DFT results

With HSE06 hybrid DFT, we obtain for an O vacancy near the interface of orthorhombic Hf0.5Zr0.5O2(100) on amorphous SiO2 (4.4 Å into the amorphous SiO2 from interface 1, at a site bonded to 2 Si) (remark: one site in one model; a metastable level; not converged with the cell's size; this method missed its lab check) a defect charge transition energy (+2/+1) above the valence band edge of orthorhombic Hf0.5Zr0.5O2 of 4.20 eV, a transition level below conduction band of orthorhombic Hf0.5Zr0.5O2 (+2/+1) of 1.36 eV, a (+2/+1) charge transition level above the VBM of amorphous SiO2 of 4.67 eV and an EC − Et (+2/+1, a-SiO2) of 2.81 eV.